Calculations on Pb<sub>3</sub>SnZnTe<sub>5</sub> (space group #160) with PBEsol yield a lattice constant a of 4.422 Å, a lattice constant c of 54.27 Å, a density of 7.826 g/cm³ and a mean distance to the nearest neighbour of 3.091 Å.